Compound; Space group; System; Method; Remark; Substitution energy [eV]
SbTe; P-3m1; Mo substituting for Sb (site 1 of 3), 1 in 18; rVV10; doubtful; 1.21
TaFe2Al; P4/mmm; Sn substituting for Al, 1 in 8; r2SCAN; -; 1.89
AsTeU; P4/nmm, #129; P substituting for Te, sublattice concentration 1/8; rVV10; doubtful: it includes the strain energy of another functional's geometry; 0.26
InTe; Fm-3m; Pt substituting for In, 1 in 16; r2SCAN+SOC; doubtful: it includes the strain energy of another functional's geometry; 0.69
In4SSeTe2; R3m, #160; P substituting for Te (site 2 of 2), sublattice concentration 1/8; PET-MAD-S 1.6+D3(BJ) (machine-learned potential); -; 1.05
CoCu3Al6; P3m1; Hg substituting for Al (site 6 of 6), 1 in 18; WC; doubtful: it includes the strain energy of another functional's geometry; 0.29
Mg3CdZn4S8; P3m1; Li substituting for Mg (site 1 of 3), 1 in 9; AM05; doubtful: it includes the strain energy of another functional's geometry; 1.98
In6N8SiZn; P-42m, #111; Al substituting for Si, sublattice concentration 1/4; PET-OMat-S (machine-learned potential); -; 0.20
CaAu4Al8Si; P4mm; Pt substituting for Au (site 4 of 4), 1 in 8; r2SCAN; -; -1.16
double perovskite Ba2IrLaO6; R-3, #148; F substituting for O, sublattice concentration 1/18; r2SCAN+rVV10; doubtful: it includes the strain energy of another functional's geometry; -1.28
AlMg4Sn; P4/mmm, #123; Zn substituting for Al, sublattice concentration 1/4; r2SCAN; -; -0.16
Ta2RuPt; I4/mmm; Fe substituting for Ru, 1 in 8; r2SCAN; -; 1.28
Cu3S4Sb; Pmn2_1, #31; Ge substituting for Cu (site 2 of 2), sublattice concentration 1/12; PET-OMAD-S (machine-learned potential); -; 0.33
GaAlB2As4; Amm2; Hg substituting for Ga, 1 in 4; r2SCAN; -; 1.71
SrHfPt; P4/nmm; Zr substituting for Hf, 1 in 8; HSE06; -; 0.01
AlCr3; Pm-3n, #223; Pb substituting for Al, sublattice concentration 1/8; r2SCAN+rVV10; doubtful: it includes the strain energy of another functional's geometry; 2.97